{"compound": "monoclinic CuGe2Sb3", "space_group": "Cc, monoclinic", "system": "(001)-oriented surface", "method": "DFT-r2SCAN", "surface formation energy [J/m^2]": 0.56}
{"compound": "Ca3In2O6", "space_group": "Pmc21", "method": "HSE06 with spin-orbit coupling", "minimum direct gap minus fundamental gap from HSE06 with spin-orbit coupling [eV]": 0.00, "HSE06 energy gap without minus with spin-orbit interaction [eV]": 0.00}
{"compound": "orthorhombic Pd2SnBi", "space_group": "Pmmn, orthorhombic", "system": "(001)-oriented surface", "method": "r2SCAN+rVV10", "surface formation energy [J/m^2]": 0.91}
{"compound": "orthorhombic Ta2NbC3", "space_group": "Immm, orthorhombic", "system": "(010)-oriented surface", "method": "DFT-r2SCAN", "surface formation energy [J/m^2]": 1.66}
{"compound": "monoclinic Mn2FeGaN", "space_group": "C2/m, monoclinic", "method": "DFT-r2SCAN", "computed VBM–CBM gap [eV]": 0.00}
{"compound": "orthorhombic MgSiN2", "space_group": "Pna21", "system": "(100) surface", "method": "DFT-r2SCAN", "E_vac − E_VBM [eV]": 4.91}
{"compound": "zinc-blende indium arsenide", "space_group": "F-43m, cubic", "system": "(110)-oriented surface", "method": "RPBE", "remark": "on (110), C next to In, O to As and In", "E_a(CO2(g) dissociative adsorption, RPBE) [eV]": 2.435}
{"compound": "TbMnO4", "space_group": "I41/amd", "method": "r2SCAN+U", "formation enthalpy [eV/atom]": -2.55}
{"compound": "monoclinic Bi3InS6", "space_group": "P21/m, monoclinic", "system": "Vac_{In}^{0}", "method": "r2SCAN+rVV10", "vacancy-induced change in total magnetic moment [Bohr magnetons]": 1}
{"compound": "rhombohedral Bi6WO12", "space_group": "R-3, rhombohedral", "method": "r2SCAN+rVV10, Reuss's bound at 300 K", "r2SCAN Reuss-averaged bulk modulus at 300 K [GPa]": 75.2}
{"compound": "rynersonite (calcium metatantalate)", "system": "(001)-oriented surface", "method": "DFT-r2SCAN", "surface formation energy [J/m^2]": 1.13}
{"compound": "Ba2CuZn", "space_group": "P63/mmc", "method": "DFT-r2SCAN", "bulk modulus B_0 [GPa]": 15}
{"compound": "orthorhombic K2LiGaAs2", "space_group": "Ibam, orthorhombic", "method": "r2SCAN+rVV10", "static relative permittivity ε_r screening a point charge": 11.2}
{"compound": "orthorhombic Y2GaP", "space_group": "Cmcm, orthorhombic", "method": "DFT-r2SCAN", "net spin moment [μB per atom]": 0.00}
{"compound": "NaNdTiO4", "space_group": "P-421m", "method": "TASK", "remark": "4f levels left out", "computed direct–fundamental bandgap difference (TASK) [eV]": 0.06}
{"compound": "LaAu3", "space_group": "P63/mmc", "system": "(10-10) surface", "method": "DFT-r2SCAN", "molecular NH3 adsorption energy (DFT, r2SCAN) [eV]": -0.85}
{"compound": "Hg4Se3S", "space_group": "P-4m2", "method": "DFT-r2SCAN", "G-modulus [GPa]": 13, "tensile modulus [GPa]": 36}
{"compound": "orthorhombic Pr2Ni2Cd", "space_group": "Cmmm, orthorhombic", "method": "DFT-r2SCAN", "formation enthalpy [eV/atom]": -0.33}
{"compound": "half-Heusler ThNiSn", "method": "DFT-r2SCAN", "ρ_calc [g/cm³]": 9.63, "energy relative to competing phases [meV/atom]": -107, "energy of cohesion [eV/atom]": 5.35}
{"compound": "Hf2Ti3N4", "space_group": "P-3m1", "method": "r2SCAN+rVV10", "formation enthalpy [eV/atom]": -1.81}
{"compound": "tetragonal CuAuInGaTe4", "space_group": "I-4, tetragonal", "method": "the study of doping limits (r2SCAN, against HSE06's band edges)", "n-type Fermi-level limit below E_C [eV]": 0.31, "p-type dopability limit above the valence band edge [eV]": -0.16}
{"compound": "cubic LiTiCoGe", "space_group": "F-43m, cubic", "method": "DFT-r2SCAN", "computed smallest direct gap [eV]": 1.83}
{"compound": "Tb3Cu2Ge4", "space_group": "C2/m", "system": "(310) surface", "method": "DFT-r2SCAN", "remark": "on (310), next to Cu and Tb", "E_a(H2O* dissociation, r2SCAN) [eV]": 0.29, "TS energy for H2O bond scission calculated with the r2SCAN meta-GGA [eV]": -0.679, "E_FS(H2O dissociation, adjacent fragments, r²SCAN) [eV]": -1.90}
{"compound": "tetragonal SrAgSF", "space_group": "P4/nmm, tetragonal", "method": "r2SCAN+rVV10", "net spin moment [μB per atom]": 0.00}
{"compound": "triclinic ordered HgI1.75Br0.25", "space_group": "P-1, triclinic", "method": "r2SCAN+rVV10", "G-modulus [GPa]": 5, "tensile modulus [GPa]": 14}
{"compound": "orthorhombic La5Bi4Se", "space_group": "Immm, orthorhombic", "system": "(010)-oriented surface", "method": "r2SCAN+rVV10", "work function Φ [eV]": 3.36}
{"compound": "rhombohedral Ti4C3N", "space_group": "R-3m, rhombohedral", "system": "(01-18)-oriented surface", "method": "DFT-r2SCAN", "molecular NH3 adsorption energy (DFT, r2SCAN) [eV]": -0.80}
{"compound": "Sc5O6", "space_group": "C2/m", "method": "r2SCAN+rVV10", "ρ_calc [g/cm³]": 4.22, "energy relative to competing phases [meV/atom]": 72, "energy of cohesion [eV/atom]": 6.96, "N(E_F) [per eV per atom]": 0.35}
{"compound": "tetragonal Ti5In2Sb", "space_group": "I4/mcm, tetragonal", "method": "DFT-r2SCAN", "ρ_calc [g/cm³]": 6.39, "energy relative to competing phases [meV/atom]": 102, "energy of cohesion [eV/atom]": 4.10, "N(E_F) [per eV per atom]": 0.56}
{"compound": "tetragonal GdV2O4", "space_group": "I41/amd, tetragonal", "method": "DFT-r2SCAN", "formation enthalpy [eV/atom]": -2.92}
{"compound": "C15 YIr2", "space_group": "Fd-3m", "system": "(100) surface", "method": "DFT-r2SCAN", "work function Φ [eV]": 3.94}
{"compound": "tetragonal NaAg7Au8F32", "space_group": "I422, tetragonal", "method": "PBE0", "volume [Å^3/atom]": 15.6}